## Ruddlesden-Popper strontium orthotitanate(100) surface (I4/mmm), 9.7 Å film
DFT (PBEsol) results
VBM depth below vacuum: 4.06 eV

## Fr2NbSeBr5 (I4mm), (100) surface, 7.6 Å film
DFT (PBEsol) results
VBM depth below vacuum: 6.02 eV